Computed values

the aqueous oxidation of the Ge-Si bond of GeH2(SiH3)-SiH3 (a cluster model of SiGe) by HO2⁻, 6 further explicit waters, etchant at 1 mol/L, multistep oxidation
functional: PBE0-D3(BJ)/SMD//B3LYP-D4
remark: this method missed its lab check; the change with temperature is unreliable; ωB97M-V's barriers for Ge and SiGe are far above those from measured etch rates
log10 of the Eyring rate per bond in s⁻¹ (80 °C, 1 mol/L of etchant): 4.7